Compound & Space group & experiment & Theory & θ_D from elastic constants [K] \\
\hline
copper & - & Debye temperature 343 K (low-temperature value) & DFT-PBE & 348.9 \\
L12 Fe3Pt & Pm-3m & - & DFT-PBEsol & 318.1 \\